{"compound": "Rh3PtB4", "space_group": "C222, orthorhombic", "method": "AM05", "remark": "doubtful: it includes the strain energy of another functional's geometry", "heat of formation [eV per atom]": 0.07}
{"compound": "Ag2InGaO4", "space_group": "P-6m2, hexagonal", "method": "PBEsol+D3(BJ)", "remark": "doubtful: it includes the strain energy of another functional's geometry", "heat of formation [eV per atom]": -1.15}
{"compound": "Ba2Sr2AsSe2I", "space_group": "P2/m", "method": "MS2", "remark": "doubtful: it includes the strain energy of another functional's geometry", "heat of formation [eV per atom]": -1.82}
{"compound": "Sc2InF7", "space_group": "Cmmm, orthorhombic", "method": "LDA", "remark": "doubtful: it includes the strain energy of another functional's geometry", "heat of formation [eV per atom]": -3.69}
{"compound": "CdBe4S2Se3", "space_group": "Imm2, orthorhombic", "method": "r2SCAN+SOC", "remark": "doubtful: it includes the strain energy of another functional's geometry", "heat of formation [eV per atom]": -0.95}
{"compound": "CuAgSn", "space_group": "P4/nmm, tetragonal", "method": "LDA", "heat of formation [eV per atom]": 0.12}
{"compound": "Ta2ZrMoP4", "space_group": "Pmm2, orthorhombic", "method": "MACE-MPA-0 (machine-learned potential)", "heat of formation [eV per atom]": -0.86}
{"compound": "SrBa2PbTeSe3", "space_group": "Pm, monoclinic", "method": "optB88-vdW", "heat of formation [eV per atom]": -1.72}
{"compound": "BAl4Sb5", "space_group": "Cm, monoclinic", "method": "r²SCAN", "heat of formation [eV per atom]": -0.07}
{"compound": "ZrTiVS6", "space_group": "Cm, monoclinic", "method": "rVV10", "heat of formation [eV per atom]": -1.33}
{"compound": "MgCd3SeTe3", "space_group": "Pmm2", "method": "LDA", "heat of formation [eV per atom]": -0.54}
{"compound": "AuAsS2", "space_group": "Pm, monoclinic", "method": "rev-vdW-DF2", "heat of formation [eV per atom]": 0.00}
{"compound": "Au2InAl3", "space_group": "P-4m2, tetragonal", "method": "HSE", "heat of formation [eV per atom]": -0.36}
{"compound": "Ca2PtO4", "space_group": "Cmmm, orthorhombic", "method": "LDA", "remark": "doubtful: it includes the strain energy of another functional's geometry", "heat of formation [eV per atom]": -2.40}
{"compound": "Be2AgGaSe4", "space_group": "I-42m", "method": "GGA-PBEsol", "heat of formation [eV per atom]": -0.55}
{"compound": "GaBNP", "space_group": "P3m1", "method": "r²SCAN", "heat of formation [eV per atom]": -0.13}